DFT results

r2SCAN+U gives CuMn2F6 (No. 14) (remark: the magnetic order is undecided) a maximum local magnetic moment of 4.16 μB, a saturation magnetization of 0.00 T and a min(E_non-FM) − E_FM of -54 meV per magnetic atom.
r²SCAN predicts that LuCo4B4 (No. 94) has a volumetric mass density of 8.49 g/cm³, an energy relative to competing phases of 10 meV atom⁻¹, an atomization energy per atom of 5.76 eV atom⁻¹ and a total density of states (TDOS) at E_F of 0.20 per eV per atom.
r2SCAN+rVV10 gives Na2CuBe3P3 (No. 44) a volumetric mass density of 2.90 g/cm³, an energy relative to competing phases of 66 meV atom⁻¹ and an atomization energy per atom of 3.60 eV atom⁻¹.
r²SCAN predicts that LiMoAs2O7 (No. 5) has a maximum local magnetic moment of 1.66 μB, a saturation magnetization of 0.00 T and a min(E_non-FM) − E_FM of -7 meV per magnetic atom.
r2SCAN+U gives LiMoF4 (Cmmm) an E_form of -2.90 eV atom⁻¹.
r2SCAN+rVV10 gives Na2YBiS4 (No. 5) an atomic volume of 22.5 A^3/atom.
r²SCAN predicts that BaCoRuH6 (No. 9) has an atomic volume of 10.9 A^3/atom.
r2SCAN+U gives Cr3TeBr7 (No. 156) an E_form of -0.90 eV atom⁻¹.
r²SCAN gives Li2Rh3B2 (Pbam) an atomic volume of 11.0 A^3/atom.
r2SCAN+rVV10 predicts that K2HgSe2 (No. 12) has an atomic volume of 35.2 A^3/atom.
HSE predicts that K2TcO4 (No. 139) has an atomic volume of 14.5 A^3/atom.
HSE gives Cu3BrCl2 (No. 36) a calculated energy band gap of 2.42 eV.
r2SCAN+U gives NaNiInF6 (No. 163) an atomic volume of 13.4 A^3/atom.
r²SCAN gives ZrRhSn (P-62m) an atomic volume of 19.0 A^3/atom.
r2SCAN+U gives KCrO2 (No. 227) a total magnetic moment per atom of 0.75 μ_B/atom.
r2SCAN+U gives Cd2VO4 (No. 138) an atomic volume of 11.9 A^3/atom.